TaNb3P3N (space group Cm) / MS0 (remark: doubtful: it includes the strain energy of another functional's geometry) / energy relative to the composition-weighted average of TaNb₃P₄ and TaNb₃N₄ in their Cm forms 152.3 meV atom⁻¹